Computed values

compound & symmetry & system & functional & longest distance from N to its first shell of neighbours [Å] & mean transverse strain [%] \\
\hline
Y2Sc3N5 & C2/m & +0.8% uniaxial strain along [100] & GGA-PBEsol & 2.404 & -0.155 \\